Compound & Symmetry & Functional & Result & experimental value \\
\hline
SnZn$_{2}$Ag$_{8}$ & C2/m & r²SCAN & DOS at E$_{F}$ with SOC 0.24 per eV per atom & - \\
CuNa$_{2}$K$_{3}$F$_{9}$ & P2$_{1}$/m & r²SCAN & closest Cu–F contact distance 1.87 Å; closest Na–F contact distance 2.14 Å; closest K–F contact distance 2.61 Å & - \\
Sn$_{3}$Ti$_{5}$Se & P6$_{3}$/mcm & r²SCAN & reflectivity for light of wavelength 450 nm 45 %; reflectivity for light of wavelength 550 nm 45 %; reflectivity for light of wavelength 633 nm 49 %; reflectivity for light of wavelength 650 nm 51 % & - \\
Ti$_{3}$Hf$_{4}$ & P6$_{3}$/m & r²SCAN & color coordinate L* 81; CIELAB a* -1; color parameter b* 3; C* (CIELAB color) 3 & - \\
Zn$_{3}$Au$_{6}$Ca & P1 & r²SCAN & mean Ca Bader volume 14.3 Å³; mean Au Bader volume 21.8 Å³; mean Zn Bader volume 13.5 Å³ & - \\
InAu$_{2}$Tb$_{2}$ & P4/mbm & r²SCAN & formation energy per atom -0.93 eV/atom & - \\
MoTa$_{2}$Te$_{6}$ & Cm & r2SCAN+rVV10 & resistivity–mean free path product along the worst axis 237 ×10⁻¹⁶ Ω m² & - \\
SnRh$_{4}$Sb$_{3}$ & Pm & r²SCAN & interband imaginary permittivity ε″ at 0.5 eV 18; interband imaginary permittivity ε″ at 0.75 eV 15; interband imaginary permittivity ε″ at 1 eV 18; interband imaginary permittivity ε″ at 1.25 eV 20; interband imaginary permittivity ε″ at 1.5 eV 22; interband imaginary permittivity ε″ at 2 eV 22 & - \\
La5YIn3 & P63/mcm & r²SCAN & electron occupation of the 5s subshell per indium atom 1.2; centroid of the occupied In 5s PDOS (E$_{F}$ = 0) -5.30 eV; electron occupation of the 5p subshell per indium atom 2.2; centroid of the occupied In 5p PDOS (E$_{F}$ = 0) -1.34 eV & - \\
AlSrSi & P$\bar{6}$m2 & r²SCAN & calculated band gap E$_{g}$ 0.00 eV & AlSrSi (phase not stated): band gap 0 eV (a metal, no gap) \\
Zn$_{3}$Ag$_{2}$Hf & P6/mmm & r²SCAN & resistivity–mean free path product along the worst axis 20.4 ×10⁻¹⁶ Ω m² & - \\
AlSc$_{3}$N & Cmmm & r²SCAN & Sc 3d partial density of states at the Fermi level per eV per Sc atom 0.75; Al 3p partial density of states at the Fermi level per eV per Al atom 0.22; N 2p partial density of states at the Fermi level per eV per N atom 0.028 & - \\